Calculated properties

HgZnSe2 [P3m1], +0.8% biaxial strain in the (0001) plane
functional: Stillinger-Weber (force field)
average volume per atom: 25.5 Å^3/atom

Bi2Te2Se, nanosheet
functional: GGA-PBE
remark: doubtful
VBM depth below vacuum: 5.41 eV

IrAl [Pm-3m], on the lattice of CoAl
functional: r²SCAN
D(E) averaged from about 0.2 eV below to about 0.2 eV above EF: 0.137 states/eV per atom

TlCl [Fm-3m], +2.25% uniaxial strain along [001]
functional: HSE06@PBE
computed Eg (direct): 3.334 eV
lab value: unstrained TlCl (CsCl structure, Pm-3m): smallest direct gap 3.41 eV (4.2 K, X6+ to X6-)

Ta2NbWO8 [Imm2], -1.6% biaxial strain in the (001) plane
functional: PET-MAD-S 1.6 (machine-learned potential)
energy relative to the unstrained structure: 7.598 meV/atom
half-trace of the in-plane stress tensor (compression negative): -6.619 GPa

PbGeSi2N4O2 [P1]
functional: MACE-MPA-0 (machine-learned potential)
remark: without LO-TO splitting
ω_max(Γ): 890 cm^-1

AlB5N6 [Amm2], at 3 GPa
functional: rev-vdW-DF2
lattice constant a: 6.198 angstrom
cell parameter along the b axis: 2.584 angstrom
c lattice constant: 13.73 angstrom
density ρ: 2.493 g/cm^3
average nearest-neighbour interatomic distance: 1.472 angstrom
minimum distance from N to its nearest neighbors: 1.374 angstrom

GaBi3Al4O12 [R3]
functional: SevenNet-l3i5 (machine-learned potential)
incompressibility: 145 GPa

MgRuO3 [R-3]
functional: GGA-PBE
heat of formation: -1.62 eV per atom

MgHg2SnO5 [P3m1]
functional: PBE+D3(BJ)
average volume per atom: 13.9 Å^3/atom

ZrMo3N4 [P-3m1]
functional: SevenNet-0 (machine-learned potential)
average volume per atom: 10.6 Å^3/atom

CoZnO2 [Cm]
functional: BLYP
average volume per atom: 12.6 Å^3/atom

Pb3ZrHf2O9 [P4/mmm]
functional: DFT-LDA
lattice constant a: 4.089 angstrom
c lattice constant: 12.27 angstrom
density ρ: 9.821 g/cm^3
average nearest-neighbour interatomic distance: 2.210 angstrom

ScTaO4 [Cmmm], -1.6% biaxial strain in the (001) plane
functional: GGA-PBEsol
lattice constant a: 6.553 angstrom
cell parameter along the b axis: 6.742 angstrom
c lattice constant: 3.143 angstrom
density ρ: 6.933 g/cm^3
average nearest-neighbour interatomic distance: 1.986 angstrom
minimum distance from Sc to its nearest neighbors: 2.064 angstrom

TiNbCo4 [F-43m]
functional: MACE-MPA-0 (machine-learned potential)
Voigt–Reuss–Hill shear modulus: 67.00 GPa
VRH Young's modulus: 181.1 GPa
stiffness matrix element C11: 278.5 GPa
stiffness matrix element C12: 165.1 GPa
stiffness matrix element C44: 74.90 GPa
Poisson's ratio from the Hill-averaged bulk and shear moduli: 0.351

NaLiMg2F6 [Amm2], at 5 GPa
functional: PET-OMat-S+D3(BJ) (machine-learned potential)
average volume per atom: 9.9 Å^3/atom

SnGeS2Se2 [Pm], +1.6% uniaxial strain along [001]
functional: DFT-LDA
frequency of the lowest Γ-point optical mode (negative values denote imaginary frequencies): 75.67 cm^-1

Hg2SeTe [R3m]
functional: MS2
average volume per atom: 31.8 Å^3/atom

CdHgAsI [R3m], -3% biaxial strain in the (0001) plane
functional: DFT-LDA
(0001) out-of-plane strain: 2.076 %

K2Hg3Pb2S8 [C2]
functional: PET-OMat-S (machine-learned potential)
remark: without LO-TO splitting
ω_max(Γ): 330 cm^-1

SnPbO3 [Pm-3m]
functional: GGA-PBEsol
remark: doubtful
D(E) averaged from about 0.2 eV below to about 0.2 eV above EF: 0.101 states/eV per atom

MoSn2 [P6222]
functional: r²SCAN
stiffness matrix element C33: 272.7 GPa
stiffness matrix element C44: 77.44 GPa
Poisson's ratio from the Hill-averaged bulk and shear moduli: 0.252
longitudinal sound velocity vl (polycrystalline): 5.071 km/s
speed of sound (shear waves, polycrystal): 2.921 km/s
θD from elastic constants: 359.0 K

HfZr3O8 [R-3m]
functional: SevenNet-0 (machine-learned potential)
heat of formation: -3.36 eV per atom

Y2HfSiO7 [Cm]
functional: GGA-PBE
computed Eg (direct): 4.768 eV